LAK on r²SCAN geometries run on low-density amorphous InGaZnO4 (5.53 g/cm³), O atom (bonded to 3 In and 1 Zn; 3.54 Å from the defect) at interstitial H (charge -1; as a hydroxyl; nearest metals Zn at 2.4 Å, Zn at 2.5 Å, Zn at 2.6 Å, In at 3.3 Å and Ga at 3.4 Å) (remark: such values missed their lab check; a learned potential made the glass; it may ionize in a larger cell; metals trap two of the electrons, and in HSE06 such forms are almost never as stable as charge +1; includes a lasting rearrangement of the glass) finished: NQCC C_Q for ¹⁷O = 2.75 MHz
LAK on r²SCAN geometries run on indium zinc oxide (amorphous, 1 In per 1 Zn), O atom (bonded to 1 In and 2 Zn; 3.40 Å from the defect) at an O vacancy holding one H (charge +1; as H on metal; the missing O was bonded to 3 In and 1 Zn; nearest metals In at 2.0 Å, In at 2.3 Å, In at 2.5 Å, Zn at 2.6 Å and Zn at 2.6 Å) (remark: such values missed their lab check; a learned potential made the glass) finished: NQCC C_Q for ¹⁷O = 2.84 MHz